Al0.375Ga0.625N/Al0.5Ga0.5N on AlN(0001); HSE06 with spin–orbit coupling (remark: this method failed a lab check: barrier for holes); valence band step from Al₀.₅Ga₀.₅N to Al₀.₃₇₅Ga₀.₆₂₅N: 0.041 eV